When RuO adsorbed on Ru(0001) precovered with 3.9 CO per nm² (1.02 nm² cell) is calculated with rev-vdW-DF2, the shortest adsorbate-surface Ru-Ru bond length is 2.35 Å, the shortest O–Ru bond length between adsorbate and surface is 1.99 Å and the d(Ru–O) in the adsorbate is 1.98 Å.